LaNi2Sn2 (I4/mmm): theory against experiment

Lattice constant c
- calculated, r2SCAN meta-GGA: 10.44 Å
- calculated, DFT (PBE): 10.48 Å
- calculated, DFT (PBEsol): 10.31 Å
- measured: 10.19 Å (CeAl2Ga2 type)

Lattice constant a
- calculated, DFT (PBEsol): 4.428 Å
- calculated, DFT (PBE): 4.5 Å
- calculated, r2SCAN meta-GGA: 4.466 Å
- measured: 4.461 Å (CeAl2Ga2 type)